Computed values

Formula & Case & Functional & Remark & 0/-1 trap level above the valence band edge of 4H-SiC [eV] & E_CBM − ε(0/-1) in 4H-SiC [eV] & E_t − E_v (0/-1), a-SiO₂ [eV] & (0/-1) charge transition level below the CBM of amorphous SiO₂ [eV] \\
\hline
C dangling bond back-bonded to three Si atoms near the interface of SiO₂ on the polar faces of 4H-SiC (model 3) & 0.9 Å deep in 4H-SiC, interface 2, C-face (0001̄) 4H-SiC/SiO₂ & hybrid DFT (HSE06) & one site in one model; this method failed its lab check & 1.72 & 1.41 & 4.37 & 3.10 \\